r2SCANh predicts that AlGaSb2 (Pmm2, no. 25) (remark: doubtful: it includes the strain energy of another functional's geometry) has an energy relative to the P-4m2 order with 22% unlike pairs of 1.283 meV/atom.